Within HISS, a (100)-oriented surface of Al$_2$Fe$_8$Si (C2/m, monoclinic) (10.0 Å thick film) is found to have a net spin moment of 2.0 μB per atom. Within OFR2, a (100) surface slab of GaAuCa (~8 Å thick, indexed on the ordered crystal's axes, outermost Ca replaced by Ba) is found to have a work function Φ of 2.1 eV. Within rVV10, Sn-site W (WSn) (5-fold site) in SnZrS$_3$Se (P1, triclinic) (on 1 of 4 sublattice sites) is found to have a density of states within about 0.4 eV of the Fermi energy of 0.167 states/eV per atom. In-site Cu (CuIn) in rock-salt indium monoarsenide (on 1 of 16 sublattice sites) was studied in r2SCAN, where its a equals 5.652 Å, its mean dopant-site bond length (CN = 6) equals 2.617 Å and its ΔV/V (per-atom volumes) equals -1.786 %. Sn-site Pb (PbSn) (6-fold site) in Sn$_3$RuSr (I4mm, tetragonal) (on 1 of 15 sublattice sites) was studied in r2SCAN+rVV10+SOC (remark: doubtful: the cells may differ in a second way, such as a distortion that only some of them made, so their differences needn't come from the stated change), where its density of states within about 0.4 eV of the Fermi energy equals 0.566 states/eV per atom. Within r2SCAN, Zr10Mo10B2C13 (P1) (far pair) is found to have a density of states within about 0.4 eV of the Fermi energy of 0.434 states/eV per atom. An atomically thin sheet of VMoSeTe$_3$ (C2/m, monoclinic) (3L) was studied in HSE06 (remark: doubtful), where its work function Φ equals 5.4 eV. Within PBEsol, neutral Li in an interstitial position (Li$_\text{i}$) in PtAgRbF$_6$ (P312, trigonal) (27-atom simulation cell) is found to have a calculated maximum gap around the Fermi energy of 1.480 eV and a calculated electronic gap between occupied and empty levels of 0.000 eV. Within r2SCAN+rVV10, Co-site Ga (GaCo) in Pt$_6$CoMn (P4/mmm, tetragonal) (on 1 of 4 sublattice sites) (remark: not the ground state) is found to have a density of states within about 0.4 eV of the Fermi energy of 0.740 states/eV per atom, an electron spin polarization in an energy window around E$_F$ of -2.56 % and a highest spin magnetic moment among all atomic sites of 4.171 μ_B. Within PBEsol, Ag$_2$KSbSe$_4$ (I-42m, tetragonal) (remark: without LO-TO splitting) is found to have an ω$_{max}$(Γ) of 240 cm-1. PtCa$_2$As$_2$ (C2/m, monoclinic) was studied in r2SCAN+SOC (remark: doubtful: it includes the strain energy of another functional's geometry), where its formation energy per atom equals -1.1 eV/atom. Within optB86b-vdW+U, Tl2VCl3F3 (Fmm2) is found to have a highest spin magnetic moment among all atomic sites of 1.000 μ_B. Within HSE06, Pt-site Ag (AgPt) (next to 2 Al, 4 Pt, 4 Sc and 1 Si) in AlPt$_4$Sc$_2$Si (Amm2, orthorhombic) (on 1 of 24 sublattice sites) is found to have a substitution energy of 1.9 eV. A (110)-oriented surface of Hf$_4$O (Fdd2, orthorhombic) (14.9 Å thick film) was studied in r2SCAN, where its E$_{surf}$ equals 2.3 J m-2. Within r2SCAN, O-site Cl (ClO) (site 2 of 3) in PbHfSr$_2$O$_6$ (P2$_1$/c, monoclinic) (on 1 of 24 sublattice sites) is found to have a calculated maximum gap around the Fermi energy of 1.762 eV and a calculated electronic gap between occupied and empty levels of 0.000 eV. Ga$_4$Ba (I4/mmm, tetragonal) was studied in r2SCAN (remark: doubtful), where its density of states within about 0.4 eV of the Fermi energy equals 0.242 states/eV per atom. Within HSE06, O-site N (NO) in anti-CdI2-type dititanium monoxide (5.56% N-doped) is found to have a density of states within about 0.4 eV of the Fermi energy of 0.249 states/eV per atom. Within PET-OMat-S (machine-learned potential), neutral H in an interstitial position (H$_\text{i}$) in Zr$_5$Ge$_4$ (P6$_3$/mcm, hexagonal) (zirconium-rich, 36 atoms/cell) is found to have a formation energy of 0.1 eV. Ni-site Co (CoNi) in Ni$_2$NbSi$_2$ (I4/mmm, tetragonal) (on 1 of 10 sublattice sites) was studied in vdW-DF-cx, where its density of states within about 0.4 eV of the Fermi energy equals 0.610 states/eV per atom, its electron spin polarization in an energy window around E$_F$ equals -0.81 %, its net magnetic moment of the simulation cell (spin only) equals 0.325 μ_B and its highest spin magnetic moment among all atomic sites equals 0.136 μ_B. Within r2SCAN+rVV10, neutral antisite vanadium on the Ti sublattice in VTi$_2$C (P6$_3$/mmc, hexagonal) (vs. pure elements, 32 atoms/cell) (remark: doubtful: the cells may differ in a second way, such as a distortion that only some of them made, so their differences needn't come from the stated change) is found to have a formation energy of 0.0 eV. Cd$_2$BaK$_2$Te$_4$ (C2/m, monoclinic) was studied in HSE06 (remark: doubtful: it includes the strain energy of another functional's geometry), where its formation energy per atom equals -1.1 eV/atom. A (100)-oriented surface of CdLi$_2$SiS$_4$ (I-4, tetragonal) (14.0 Å thick film) was studied in HISS (remark: doubtful: it includes the strain energy of another functional's geometry), where its E$_{surf}$ equals 0.6 J m-2. Within r2SCAN, Mo-site Sb (Sb$_\text{Mo}$) in MoV$_2$TiN$_4$ (P3m1, trigonal) (on 1 of 4 sublattice sites) is found to have a substitution energy of 5.8 eV. Within PET-MAD-S 1.6+D3(BJ) (machine-learned potential), an atomically thin sheet of arsenious oxide (C2, monoclinic) (2L) is found to have a cleavage energy of 0.2 J m-2.